Simulation summary

Task: estimate the r²SCAN result for Li4ZnAl3 [#115].
Answer: E_f -0.2 eV atom⁻¹

Task: estimate the r²SCAN result for BaNi4Sn12 [#204].
Answer: E_f -0.2 eV atom⁻¹

Task: estimate the r2SCAN+rVV10 result for Y2SnSe4 [C2/m].
Answer: E_f -1.6 eV atom⁻¹

Task: estimate the r²SCAN result for K3Tl(SeO3)2 [P-3].
Answer: E_f -1.4 eV atom⁻¹